Simulation summary

formula & space group & theory & remark & mean distance from the Pt site to its 12 nearest neighbours [Å] \\
\hline
Pt8Co3 & C2/m & PBEsol & - & 2.714 \\
Fe2Co7Pt3 & Cm & PBEsol & - & 2.624 \\
Pt6Ru2Cr & C2/m & r2SCAN & not the ground state; doubtful & 2.768 \\
Pt3Cu3Co2 & Pm & PBEsol & - & 2.638 \\
Al3CuPt4 & P2/m & r2SCAN & - & 2.730 \\
NiCo4Pt3 & Pm & PBEsol & - & 2.634 \\